r²SCAN+rVV10+SOC predicts that In2AlAs3 [Cmc21] (remark: doubtful: it includes the strain energy of another functional's geometry) has a formation energy per atom of -0.4 eV/atom. SG4 gives Ca2PbBr6 [P-31m] (remark: doubtful: it includes the strain energy of another functional's geometry) a formation energy per atom of -1.7 eV/atom.